transition-state theory on optB88-vdW//r²SCAN+rVV10 (no better than guessing on published processes) gives the initial uptake of Hf(NO3)4 after the inhibitor bis(dimethylamino)dimethylsilane (100 Pa; a layer with a one-molecule gap in each cell wherever it stays) on bare W(110) vs. amorphous Si3N4 (4.3 nm⁻² NH2, 4.3 nm⁻² NH) (p_precursor = 10 Pa) (remark: r2SCAN+rVV10 missed its lab check on sticking probabilities; first steps on ideal surfaces, not a film's selectivity; one patch of a glass that a learned potential made; the slab has a lower form; this approach missed its lab check on selectivity; uptake on Si3N4 may be too high; uptake on W(110) may be too high) a log10 of the uptake rate on W(110) over that on Si3N4 (150 °C) of 0.0, a log10 of the uptake rate on W(110) over that on Si3N4 (250 °C) of 0.5 and a log10 of the uptake rate on W(110) over that on Si3N4 (350 °C) of 1.4.